cubic Ba$_2$IrO$_6$ (110) (Fm-3m, #225), 8.6 Å film
functional: DFT-r2SCAN
surface energy: 0.5 J/m2

monoclinic Ti$_5$Nb$_2$ (001) (C2/c, #15), 13.4 Å film
functional: DFT-PBEsol
surface energy: 2.2 J/m2

Heusler HfNi$_2$Al (110) (Fm-3m, #225), 4.3 Å film
functional: TM
remark: doubtful: it includes the strain energy of another functional's geometry
surface energy: 2.2 J/m2

V3Ga2 (P4/mbm), (100) surface, 13.0 Å film
functional: r2SCAN+SOC
remark: doubtful: it includes the strain energy of another functional's geometry
surface energy: 2.6 J/m2

hexagonal RuRh$_3$ (10-10) (P6$_3$/mmc, #194), 9.3 Å film
functional: DFT-r2SCAN
surface energy: 2.5 J/m2

rhombohedral CuGaSn (11-20) (R-3m, #166), 10.7 Å film
functional: DFT-r2SCAN
surface energy: 0.7 J/m2

tetragonal LaIr$_2$B$_2$C (100) (I4/mmm, #139), 5.8 Å film
functional: vdW-DF-cx
remark: doubtful: it includes the strain energy of another functional's geometry
surface energy: 2.6 J/m2

TiNi4Al5 (P4/mmm), (110) surface, 8.1 Å film
functional: DFT-PBEsol
surface energy: 1.8 J/m2